formula  space group  functional  density of states within about 0.4 eV of the Fermi level [states/eV per atom]
Mo<sub>3</sub>Ta  #123  DFT-r2SCAN  0.478